First-principles data

[r2SCAN] FeBON in P4/nmm: free-carrier plasma energy without interband screening = 1.54 eV, smallest eigenvalue of the unscreened plasma frequency tensor = 0.36 eV, first (lowest) plasmon energy = 5.15 eV, solar absorptance of an opaque sample = 66 %, visible light transmission (VLT) through a 10 nm film = 58 %, width of the photon-energy range with hyperbolic dispersion = 0.00 eV
[r2SCAN] Mg5Zn3 in C2/m: free-carrier plasma energy without interband screening = 6.36 eV, smallest eigenvalue of the unscreened plasma frequency tensor = 6.00 eV, first (lowest) plasmon energy = 11.64 eV, localized surface plasmon resonance quality factor −ε1/ε2 at 633 nm = 2.4, solar absorptance of an opaque sample = 12 %, visible light transmission (VLT) through a 10 nm film = 19 %
[r2SCAN+rVV10] La4Ba2Sb3O2 in I4/mmm, No. 139: free-carrier plasma energy without interband screening = 2.38 eV, smallest eigenvalue of the unscreened plasma frequency tensor = 0.26 eV, first (lowest) plasmon energy = 10.93 eV, solar absorptance of an opaque sample = 66 %, visible light transmission (VLT) through a 10 nm film = 56 %, width of the photon-energy range with hyperbolic dispersion = 0.05 eV
[r2SCAN] CuLaAs2 in Fmm2, No. 42: free-carrier plasma energy without interband screening = 3.48 eV, smallest eigenvalue of the unscreened plasma frequency tensor = 0.79 eV, first (lowest) plasmon energy = 14.99 eV, solar absorptance of an opaque sample = 53 %, visible light transmission (VLT) through a 10 nm film = 26 %, width of the photon-energy range with hyperbolic dispersion = 0.53 eV
[r2SCAN] Ga5Ir6Ti in Immm, No. 71: free-carrier plasma energy without interband screening = 4.18 eV, smallest eigenvalue of the unscreened plasma frequency tensor = 2.81 eV, first (lowest) plasmon energy = 20.56 eV, solar absorptance of an opaque sample = 46 %, visible light transmission (VLT) through a 10 nm film = 22 %, width of the photon-energy range with hyperbolic dispersion = 0.00 eV
[r2SCAN] InZn5Y2 in Cmcm, No. 63: free-carrier plasma energy without interband screening = 3.23 eV, smallest eigenvalue of the unscreened plasma frequency tensor = 2.42 eV, first (lowest) plasmon energy = 12.87 eV, localized surface plasmon resonance quality factor −ε1/ε2 at 633 nm = 0.38, solar absorptance of an opaque sample = 40 %, visible light transmission (VLT) through a 10 nm film = 30 %
[r2SCAN] Zr2HfMg in R-3m, No. 166: free-carrier plasma energy without interband screening = 4.13 eV, smallest eigenvalue of the unscreened plasma frequency tensor = 2.43 eV, first (lowest) plasmon energy = 15.37 eV, solar absorptance of an opaque sample = 39 %, visible light transmission (VLT) through a 10 nm film = 19 %, width of the photon-energy range with hyperbolic dispersion = 0.00 eV
[r2SCAN] AuAg2Pd in I4/mmm, No. 139: free-carrier plasma energy without interband screening = 7.14 eV, smallest eigenvalue of the unscreened plasma frequency tensor = 7.02 eV, localized surface plasmon resonance quality factor −ε1/ε2 at 633 nm = 0.65, solar absorptance of an opaque sample = 32 %, visible light transmission (VLT) through a 10 nm film = 37 %, width of the photon-energy range with hyperbolic dispersion = 0.00 eV
[r2SCAN] Sn3Hf5N in P63/mcm, No. 193: free-carrier plasma energy without interband screening = 2.64 eV, smallest eigenvalue of the unscreened plasma frequency tensor = 2.20 eV, first (lowest) plasmon energy = 16.31 eV, solar absorptance of an opaque sample = 50 %, visible light transmission (VLT) through a 10 nm film = 25 %, width of the photon-energy range with hyperbolic dispersion = 0.00 eV
[r2SCAN] Au2V2Nb in I4/mmm, No. 139: free-carrier plasma energy without interband screening = 3.30 eV, first (lowest) plasmon energy = 12.23 eV, solar absorptance of an opaque sample = 41 %, visible light transmission (VLT) through a 10 nm film = 15 %, average interband ε₂ between 800 and 2500 nm = 40
[r2SCAN] NiPtZn3Sn2 in P63/mmc: free-carrier plasma energy without interband screening = 5.67 eV, smallest eigenvalue of the unscreened plasma frequency tensor = 4.83 eV, first (lowest) plasmon energy = 14.09 eV, solar absorptance of an opaque sample = 38 %, visible light transmission (VLT) through a 10 nm film = 20 %, width of the photon-energy range with hyperbolic dispersion = 0.00 eV
[r2SCAN] AlIn3 in R-3m, No. 166: free-carrier plasma energy without interband screening = 9.59 eV, smallest eigenvalue of the unscreened plasma frequency tensor = 8.69 eV, first (lowest) plasmon energy = 11.63 eV, localized surface plasmon resonance quality factor −ε1/ε2 at 633 nm = 3.3, solar absorptance of an opaque sample = 8 %, visible light transmission (VLT) through a 10 nm film = 13 %
[r2SCAN] GaZnNi2 in P4/mmm, No. 123: free-carrier plasma energy without interband screening = 6.59 eV, smallest eigenvalue of the unscreened plasma frequency tensor = 5.87 eV, first (lowest) plasmon energy = 15.78 eV, localized surface plasmon resonance quality factor −ε1/ε2 at 633 nm = 0.46, solar absorptance of an opaque sample = 38 %, visible light transmission (VLT) through a 10 nm film = 39 %
[r2SCAN] Pt8MgLa3 in R3m, No. 160: free-carrier plasma energy without interband screening = 3.04 eV, smallest eigenvalue of the unscreened plasma frequency tensor = 2.90 eV, first (lowest) plasmon energy = 12.24 eV, solar absorptance of an opaque sample = 42 %, visible light transmission (VLT) through a 10 nm film = 21 %, width of the photon-energy range with hyperbolic dispersion = 0.00 eV
[r2SCAN] HfMn2Si2 in I4/mmm: free-carrier plasma energy without interband screening = 4.30 eV, smallest eigenvalue of the unscreened plasma frequency tensor = 3.82 eV, first (lowest) plasmon energy = 19.13 eV, solar absorptance of an opaque sample = 45 %, visible light transmission (VLT) through a 10 nm film = 26 %, width of the photon-energy range with hyperbolic dispersion = 0.00 eV
[r2SCAN] L12 Ni3Ge in Pm-3m, No. 221: free-carrier plasma energy without interband screening = 1.94 eV, first (lowest) plasmon energy = 18.88 eV, localized surface plasmon resonance quality factor −ε1/ε2 at 633 nm = 0.62, solar absorptance of an opaque sample = 33 %, visible light transmission (VLT) through a 10 nm film = 19 %, average interband ε₂ between 800 and 2500 nm = 59